Simulation summary

| crystal | symmetry | system | method | remark | result |
|---|---|---|---|---|---|
| ZrSi₂ (zirconium disilicide) | Cmcm | 0.2 at.% Zr-rich | RPBE + transition-state theory with r2SCAN vibrations | the same calculation in r2SCAN missed its lab check on diffusion in compounds; a lower path may exist | Arrhenius activation energy of the a-axis net-transport diffusion coefficient (not the tracer one) of Si at 300 °C 1.18 eV; base-10 logarithm of the net-transport diffusion coefficient of silicon along [100], as distinct from its tracer value, in cm²/s at 100 °C -19.2; base-10 logarithm of the net-transport diffusion coefficient of silicon along [100], as distinct from its tracer value, in cm²/s at 300 °C -13.6; base-10 logarithm of the net-transport diffusion coefficient of silicon along [100], as distinct from its tracer value, in cm²/s at 400 °C -12.1 |
| TiSi2 | Fddd | 0.2 at.% excess Si, with a the shortest axis and c the longest | r2SCAN + transition-state theory with r2SCAN vibrations | this method missed its lab check on diffusion in compounds; leaves out a mechanism that could be faster; a lower path may exist | -d ln D/d(1/kBT) at 300 °C, D being the net-transport (not tracer) diffusivity of Si along b 1.66 eV; log10 of the mass-transport (non-tracer) diffusion coefficient of Si along the b axis in cm²/s at 100 °C -25.2; log10 of the mass-transport (non-tracer) diffusion coefficient of Si along the b axis in cm²/s at 300 °C -17.3; log10 of the mass-transport (non-tracer) diffusion coefficient of Si along the b axis in cm²/s at 400 °C -15.2; frequency factor D0 of the silicon net-transport diffusivity (not the tracer value), b-axis direction 0.002 cm²/s; activation volume for net-transport (non-tracer) diffusion of Si along the b axis 0.30 atomic volumes |
| HfSi (hafnium monosilicide) | Pnma | 0.2 at.% Hf-rich | RPBE + transition-state theory with r2SCAN vibrations | the same calculation in r2SCAN missed its lab check on diffusion in compounds; a lower path may exist | Arrhenius activation energy of the c-axis mass-transport diffusion coefficient of Si (not the tracer coefficient) at 300 °C 3.16 eV; lg D of Si parallel to c at 100 °C, mass-transport diffusivity rather than tracer diffusivity, D in cm² s⁻¹ -46.2; lg D of Si parallel to c at 300 °C, mass-transport diffusivity rather than tracer diffusivity, D in cm² s⁻¹ -31.4; lg D of Si parallel to c at 400 °C, mass-transport diffusivity rather than tracer diffusivity, D in cm² s⁻¹ -27.2 |
| RhSi (rhodium silicide) | Pnma | at stoichiometry | PBEsol + transition-state theory with r2SCAN vibrations | the same calculation in r2SCAN missed its lab check on diffusion in compounds; a lower path may exist | Arrhenius activation energy of the a-axis net-transport diffusion coefficient (not the tracer one) of Si at 300 °C 3.97 eV; base-10 logarithm of the net-transport diffusion coefficient of silicon along [100], as distinct from its tracer value, in cm²/s at 100 °C -54.2; base-10 logarithm of the net-transport diffusion coefficient of silicon along [100], as distinct from its tracer value, in cm²/s at 300 °C -35.5; base-10 logarithm of the net-transport diffusion coefficient of silicon along [100], as distinct from its tracer value, in cm²/s at 400 °C -30.3 |
| HfSi₂ (hafnium disilicide) | Cmcm | 0.2 at.% Si-rich | RPBE + transition-state theory with r2SCAN vibrations | the same calculation in r2SCAN missed its lab check on diffusion in compounds; a lower path may exist | Arrhenius activation energy of the a-axis net-transport diffusion coefficient (not the tracer one) of Si at 300 °C 2.21 eV; base-10 logarithm of the net-transport diffusion coefficient of silicon along [100], as distinct from its tracer value, in cm²/s at 100 °C -30.6; base-10 logarithm of the net-transport diffusion coefficient of silicon along [100], as distinct from its tracer value, in cm²/s at 300 °C -20.2; base-10 logarithm of the net-transport diffusion coefficient of silicon along [100], as distinct from its tracer value, in cm²/s at 400 °C -17.3 |
| NiSi (nickel monosilicide) | Pnma | 0.2 at.% Ni-rich | RPBE + transition-state theory with r2SCAN vibrations | the same calculation in r2SCAN missed its lab check on diffusion in compounds; a lower path may exist | -d ln D/d(1/kBT) at 300 °C, D being the net-transport (not tracer) diffusivity of Si along b 1.26 eV; log10 of the mass-transport (non-tracer) diffusion coefficient of Si along the b axis in cm²/s at 100 °C -21.0; log10 of the mass-transport (non-tracer) diffusion coefficient of Si along the b axis in cm²/s at 300 °C -15.4; log10 of the mass-transport (non-tracer) diffusion coefficient of Si along the b axis in cm²/s at 400 °C -13.7 |
| Ta₂Si (ditantalum silicide) | I4/mcm | 0.2 at.% Si-rich | RPBE + transition-state theory with r2SCAN vibrations | the same calculation in r2SCAN missed its lab check on diffusion in compounds; a lower path may exist | Arrhenius activation energy of the c-axis mass-transport diffusion coefficient of Si (not the tracer coefficient) at 300 °C 4.28 eV; lg D of Si parallel to c at 100 °C, mass-transport diffusivity rather than tracer diffusivity, D in cm² s⁻¹ -60.3; lg D of Si parallel to c at 300 °C, mass-transport diffusivity rather than tracer diffusivity, D in cm² s⁻¹ -40.2; lg D of Si parallel to c at 400 °C, mass-transport diffusivity rather than tracer diffusivity, D in cm² s⁻¹ -34.6 |
| YSi (yttrium monosilicide) | Cmcm | 0.2 at.% Si-rich | r2SCAN + transition-state theory with r2SCAN vibrations | this method missed its lab check on diffusion in compounds; a lower path may exist | Arrhenius activation energy of the a-axis net-transport diffusion coefficient (not the tracer one) of Si at 300 °C 2.00 eV; base-10 logarithm of the net-transport diffusion coefficient of silicon along [100], as distinct from its tracer value, in cm²/s at 100 °C -33.2; base-10 logarithm of the net-transport diffusion coefficient of silicon along [100], as distinct from its tracer value, in cm²/s at 300 °C -23.7; base-10 logarithm of the net-transport diffusion coefficient of silicon along [100], as distinct from its tracer value, in cm²/s at 400 °C -21.1; pre-exponential factor of the net-transport (not tracer) diffusion coefficient of Si along a 8e-07 cm²/s; activation volume ΔV* of the net-transport diffusion coefficient of Si along a (not the tracer coefficient) 1.14 atomic volumes |
| TaSi₂ (tantalum disilicide) | P6₂22 | at stoichiometry | RPBE + transition-state theory with r2SCAN vibrations | the same calculation in r2SCAN missed its lab check on diffusion in compounds; a lower path may exist | Arrhenius activation energy of the c-axis mass-transport diffusion coefficient of Si (not the tracer coefficient) at 300 °C 2.58 eV; lg D of Si parallel to c at 100 °C, mass-transport diffusivity rather than tracer diffusivity, D in cm² s⁻¹ -36.3; lg D of Si parallel to c at 300 °C, mass-transport diffusivity rather than tracer diffusivity, D in cm² s⁻¹ -24.2; lg D of Si parallel to c at 400 °C, mass-transport diffusivity rather than tracer diffusivity, D in cm² s⁻¹ -20.8 |
| IrSi | Pnma | 0.2 at.% excess Ir | PBEsol + transition-state theory with r2SCAN vibrations | the same calculation in r2SCAN missed its lab check on diffusion in compounds; the perfect crystal would probably distort at 0 K; the crystal distorts easily, so it may depend on the cell; may not be converged with the cell's size; a lower path may exist | -d ln D/d(1/kBT) at 300 °C, D being the net-transport (not tracer) diffusivity of Si along b 1.48 eV; log10 of the mass-transport (non-tracer) diffusion coefficient of Si along the b axis in cm²/s at 100 °C -26.2; log10 of the mass-transport (non-tracer) diffusion coefficient of Si along the b axis in cm²/s at 300 °C -19.3; log10 of the mass-transport (non-tracer) diffusion coefficient of Si along the b axis in cm²/s at 400 °C -17.4 |
| Rh₂Si | Pnma | 0.2 at.% Si-rich | PBEsol + transition-state theory with r2SCAN vibrations | the same calculation in r2SCAN missed its lab check on diffusion in compounds; a lower path may exist | Arrhenius activation energy of the c-axis mass-transport diffusion coefficient of Si (not the tracer coefficient) at 300 °C 1.68 eV; lg D of Si parallel to c at 100 °C, mass-transport diffusivity rather than tracer diffusivity, D in cm² s⁻¹ -28.2; lg D of Si parallel to c at 300 °C, mass-transport diffusivity rather than tracer diffusivity, D in cm² s⁻¹ -20.2; lg D of Si parallel to c at 400 °C, mass-transport diffusivity rather than tracer diffusivity, D in cm² s⁻¹ -18.0 |
| Mo₅Si₃ (pentamolybdenum trisilicide) | I4/mcm | 0.2 at.% Mo-rich | PBEsol + transition-state theory with r2SCAN vibrations | the same calculation in r2SCAN missed its lab check on diffusion in compounds; a lower path may exist | activation energy for net-transport (non-tracer) diffusion of Si in the basal plane at 300 °C 4.91 eV; log10[D_Si (cm² s⁻¹)] for net mass transport, not tracer diffusion, at 100 °C, ⊥ c -69.0; log10[D_Si (cm² s⁻¹)] for net mass transport, not tracer diffusion, at 300 °C, ⊥ c -46.0; log10[D_Si (cm² s⁻¹)] for net mass transport, not tracer diffusion, at 400 °C, ⊥ c -39.5 |
| Pt2Si | I4/mmm | 0.2 at.% excess Pt | PBEsol + transition-state theory with r2SCAN vibrations | the same calculation in r2SCAN missed its lab check on diffusion in compounds; a lower path may exist | Arrhenius activation energy of the c-axis mass-transport diffusion coefficient of Si (not the tracer coefficient) at 300 °C 3.19 eV; lg D of Si parallel to c at 100 °C, mass-transport diffusivity rather than tracer diffusivity, D in cm² s⁻¹ -44.8; lg D of Si parallel to c at 300 °C, mass-transport diffusivity rather than tracer diffusivity, D in cm² s⁻¹ -29.7; lg D of Si parallel to c at 400 °C, mass-transport diffusivity rather than tracer diffusivity, D in cm² s⁻¹ -25.6 |
| PdSi (palladium monosilicide) | Pnma | at stoichiometry | PBEsol + transition-state theory with r2SCAN vibrations | the same calculation in r2SCAN missed its lab check on diffusion in compounds; a lower path may exist | Arrhenius activation energy of the c-axis mass-transport diffusion coefficient of Si (not the tracer coefficient) at 300 °C 2.21 eV; lg D of Si parallel to c at 100 °C, mass-transport diffusivity rather than tracer diffusivity, D in cm² s⁻¹ -31.0; lg D of Si parallel to c at 300 °C, mass-transport diffusivity rather than tracer diffusivity, D in cm² s⁻¹ -20.6; lg D of Si parallel to c at 400 °C, mass-transport diffusivity rather than tracer diffusivity, D in cm² s⁻¹ -17.7 |
| CaSi₂ (calcium disilicide) | R3̄m | 0.2 at.% Si-rich | RPBE + transition-state theory with r2SCAN vibrations | the same calculation in r2SCAN missed its lab check on diffusion in compounds; a lower path may exist | activation energy for net-transport (non-tracer) diffusion of Si in the basal plane at 300 °C 1.46 eV; log10[D_Si (cm² s⁻¹)] for net mass transport, not tracer diffusion, at 100 °C, ⊥ c -19.3; log10[D_Si (cm² s⁻¹)] for net mass transport, not tracer diffusion, at 300 °C, ⊥ c -13.0; log10[D_Si (cm² s⁻¹)] for net mass transport, not tracer diffusion, at 400 °C, ⊥ c -11.1 |
| TiSi (titanium monosilicide) | Pnma | 0.2 at.% Si-rich | RPBE + transition-state theory with r2SCAN vibrations | the same calculation in r2SCAN missed its lab check on diffusion in compounds; leaves out a mechanism that could be faster; a lower path may exist | -d ln D/d(1/kBT) at 300 °C, D being the net-transport (not tracer) diffusivity of Si along b 2.54 eV; log10 of the mass-transport (non-tracer) diffusion coefficient of Si along the b axis in cm²/s at 100 °C -40.0; log10 of the mass-transport (non-tracer) diffusion coefficient of Si along the b axis in cm²/s at 300 °C -28.0; log10 of the mass-transport (non-tracer) diffusion coefficient of Si along the b axis in cm²/s at 400 °C -24.7 |